compound, space group, system, functional, remark, result
CaZnGe, P63/mmc, -, LDA, -, N(E) within ~0.2 eV of E_F 0.200 states/eV per atom
CdZrZn2, P4/mmm, on the lattice of MgZrZn2, HSE06, without LO-TO splitting, highest-frequency Γ mode without LO–TO splitting 195 1/cm
D019 WCo3, P6_3/mmc, "ε_biax = +3% in the (10-10) plane, all other strains zero", BEEF-vdW, -, N(E) within ~0.2 eV of E_F 0.760 states/eV per atom; spin polarisation in the vicinity of the Fermi level -13.50 %; maximum site-projected spin moment 0.495 μB; energy difference ΔE with respect to the unstrained lattice 37.88 meV/atom; mean biaxial stress (tension positive) 16.12 GPa
Cd1 K1 Sb1, P6_3/mmc, -, PET-OMAD-S+D3(BJ) (machine-learned potential), -, lowest q = 0 optical phonon frequency ν_opt (minus sign if imaginary) -25.29 1/cm
Ge2 O7 Sr1 Zr1, C2, -, PBEsol, -, CBM effective mass 0.47 m_e
Li2GaAlSe2S2, C2, on the lattice of Li2InAlSe2S2, r²SCAN, -, lowest q = 0 optical phonon frequency ν_opt (minus sign if imaginary) 102.0 1/cm
Hg5Se4Te, R3m, -1.2% uniaxial strain along [0001], PBEsol, -, theoretical energy band gap 0.0 eV
Ru1 Ti3, P4/mmm, -, BEEF-vdW, -, ρλ figure of merit for basal-plane transport 7.085 10⁻¹⁶ Ω m²; ρ × λ parallel to the c axis 11.34 10⁻¹⁶ Ω m²; E − E(Immm) 38.72 meV/atom
Mo7 Ti1, Cmmm, -, HSE06, -, E_form -0.1 eV atom⁻¹
Ca2 Cl5 Rb1, Immm, +3.6% shear deformation between [010] and [100], r²SCAN, -, energy difference ΔE with respect to the unstrained lattice 0.882 meV/atom; shear stress σ_s 0.289 GPa
Pt3 Rb2 Se4, Fmmm, -, PBEsol, -, theoretical minimum direct energy gap 1.087 eV
Cd4 Hg1 S2 Se3, R3m, -, r²SCAN+rVV10, -, harmonic mean of the directional hole effective masses 0.195 m_e
Cu3 Ge1, I4/mmm, -, rVV10, -, theoretical energy band gap 0.0 eV
C1 Hf3 N2, P-62m, at the lattice parameters of Nb3CN2, PBEsol, -, phonon-limited in-plane resistivity ρ_ab at 300 K 48.15 micro-ohm cm; c-axis ρ_e-ph at 300 K 29.55 micro-ohm cm; EPC constant λ 0.902; conduction-electron mean free path at 300 K 2.337 nm
Nb1 O6 Sc1 Sr2, Fm-3m, -, HSE06, -, theoretical minimum direct energy gap 4.330 eV
Sr2Mg5Ga3, Amm2, -, r²SCAN, -, avg. distance from Mg to its 4 NNs 2.870 Å